Cs3Sb2Br6Cl3 (P-3m1)
functional: r²SCAN+rVV10
calculated Eg: 2.14 eV

Ni3Si (Pm-3m), no spin
functional: r2SCAN
calculated Eg: 0.00 eV
experimental value: Ni3Si (Pm-3m): band gap = 0 eV (metallic, no gap)

chalcopyrite-type NaPN2
functional: HSE06
calculated Eg: 6.16 eV

YMgGaO4 (Pnma)
functional: r2SCAN
calculated Eg: 4.35 eV

IrSbTe4 (P-3m1)
functional: r²SCAN+rVV10
calculated Eg: 0.00 eV

CdZnSb4 (F222), spin polarisation off
functional: r²SCAN+rVV10
calculated Eg: 0.13 eV

Zr2SnO2 (I4/mmm)
functional: r2SCAN
calculated Eg: 0.00 eV

Cs2Hg(TeO3)2 (C2/m)
functional: HSE06
calculated Eg: 4.20 eV